crystal  space group  system  theory  CBM depth below vacuum [eV]
ordered Hf$_{0.5}$Ti$_{0.5}$O$_2$  I$\bar{4}$m2  (100)-oriented surface, 5.8 Å film  r2SCAN  3.93